Simulation summary

formula	case	method	remark	result
α-cristobalite SiO2(101) with 4.9 single silanols per nm²	band of the Si-O stretch of OH bonded to Hf and Si (one mode per cell) at the reacting site after the step O-H* + Hf(OMe)4 → O-Hf(OMe)3* + MeOH, 1.6 nm² cell	PBEsol	not checked against measurements; the product may have lower forms; rough, from few k-points	in-plane IR intensity per cell (x + y) 170 km/mol
α-Al2O3(0001) (hydroxylated, bridging OH: 15.3 nm⁻²)	band of the O-H stretch of hydrogen-bonded OH bonded to two Al and Ru (the higher in wavenumber of 2 such; one mode per cell) at the reacting site after the step O-H* + RuCp2 → O-Ru(C5H5)* + CpH, computational cell 1.4 nm² in area	rev-vdW-DF2	not checked against measurements; the product may have lower forms	IIR per cell (E ⊥ surface) 8.6 km/mol